PBEsol gives Pb at the Ga position ($\mathrm{Pb_{Ga}}$) in gallium(III) nitride (GaN) (q = +1) (remark: from a small supercell, whose images affect the defect strongly) a nearest-neighbor Pb–N distance (3 N atoms) of 2.12 angstrom, a Pb–N bond-stretching force constant (3 nearest N neighbours) of 11.2 eV/Å², a d(Pb–N) for the 4th nearest N atom of 2.14 angstrom and a Pb–N stretching force constant for the 4th nearest N atom of 10.2 eV/Å².